Simulation summary

* ThTeF2 (Pmmn), -1.6% uniaxial strain along [001]: GGA-PBEsol strain-induced change in total energy 1.137 meV per atom, uniaxial stress σ (positive in tension) -1.206 GPa